Simulation summary

According to HSE06 on r2SCAN geometries, an In atom (bonded to 5 O; to 4 O without the defect; 1.85 Å from the defect) at an O vacancy (charge +2; the missing O was bonded to 1 In and 2 Ga; nearest metals In at 1.8 Å, Ga at 2.2 Å, Ga at 2.5 Å, In at 3.2 Å and Ga at 3.5 Å) in amorphous In-Ga-Zn oxide (In:Ga:Zn = 1:4:1) (remark: such values missed their lab check, which had only other elements; a learned potential made the glass; includes a lasting rearrangement of the glass; the sign means little, as η is near 1) has a C_Q(¹¹⁵In) of 109 MHz.
According to r2SCAN on HSE06 geometries, a P-for-Si substitution (PSi) in zircon (ZrSiO4) (charge -2, spin 1/2, about C1 symmetry, nucleus: O with 1 P at 1.83 Å and 2 Zr at 2.04 to 2.09 Å, 1.83 Å from the atom with the most spin) (remark: this charge is never the stable one) has a N↑ − N↓ in the atom's Voronoi cell of 0.117 electrons.
At the r2SCAN+rVV10 level, the Cl adatom on the Se side of free-standing monolayer Janus 2H-MoSSe (remark: not checked against measurements) shows a formation energy of the neutral defect relative to gas-phase Cl2 of 0.33 eV.
According to HSE06, a near-interface Si vacancy, HfO2/SiO2 on (001) Si0.5Ge0.5 strained to the Si lattice (depth 7.4 Å into Si0.5Ge0.5 from interface 1 (top Si0.5Ge0.5(001)/SiO2 interface), bonded to 4 Si) (remark: one site in one model; a metastable level; a nearby site is lower; a lower state of another sort isn't counted; not converged with the cell's size; this method missed its lab check) has a defect transition level (0/-1) above E_V of Si0.5Ge0.5 of 0.12 eV, a CTL (0/-1) depth below the Si0.5Ge0.5 CBM of 0.62 eV, a (0/-1) charge transition level above the VBM of amorphous SiO2 of 4.63 eV, a trap depth below the conduction band of amorphous SiO2, 0/-1 transition of 2.84 eV, a (0/-1) charge transition level above the VBM of amorphous HfO2 of 3.85 eV and a trap depth below the conduction band of amorphous HfO2, 0/-1 transition of 1.70 eV.
According to LAK on r2SCAN geometries, a Zn atom (bonded to 4 O; 3.32 Å from the defect) at an O vacancy (charge 0; the missing O was bonded to 1 In and 3 Zn; nearest metals Zn at 1.6 Å, Zn at 2.1 Å, Zn at 2.3 Å, In at 2.6 Å and Zn at 3.3 Å) in a-InZnO (In:Zn = 1:5) (remark: such values missed their lab check; a learned potential made the glass) has a C_Q(⁶⁷Zn) of 21.0 MHz.
At the rev-vdW-DF2 level, the band of the bend of CH bonded to two C (the 5th highest in wavenumber of 9 such; 2 modes per cell) at the reacting site after the step Si-H* + SiPh(OMe)3 → Si-SiPh(OMe)2* + MeOH on Si(100)-(2×1), with one H on each dimer atom (1.2 nm² cell) (remark: the product may have lower forms) shows an intensity-weighted centroid of the harmonic frequencies of 968 cm-1.
According to r2SCAN on HSE06 geometries, Y on Hf's site next to interstitial H in HfO2 in Pca21 (charge -1, spin 1/2, about C1 symmetry, nucleus: O with 2 Hf at 2.01 to 2.04 Å and 1 Y at 2.29 Å, 2.37 Å from the atom with the most spin) (remark: this charge is never the stable one; the electron may be partly the host's own; in a test radical the isotropic part was over 25% off the all-electron value) has an isotropic part of the ¹⁷O hyperfine tensor of -17.0 MHz and an anisotropic part b of the ¹⁷O hyperfine interaction (A∥ = a_iso + 2b) of -6.68 MHz.
According to PW6B95-D3(BJ)//ωB97X-D3(BJ), the gas-phase abstraction Al(CH3CH(CH3)O)(CH3)2 + Cl → Al(CH3C(CH3)O)(CH3)2 + HCl has a H(products) − H(reactants) at 298 K of -52.9 kJ/mol.